First-principles data

1. ScPt2Si2 (C2/m): r2SCAN mean distance from the Sc site to its 18 nearest neighbours 3.216 Å